{"compound": "amorphous SiO2 slab bearing 4.1 OH per square nanometer of surface", "system": "band of the wag of CH2 bonded to C and Si (one mode per cell) at the reacting site after the step O-H* + Si(nPr)Cl3 → O-Si(nPr)Cl2* + HCl, cell area 1.5 nm²", "method": "r2SCAN+rVV10", "remark": "one small patch, and a learned potential made the glass; the product may have lower forms", "band composition (share of the assigned motion) [%]": 67}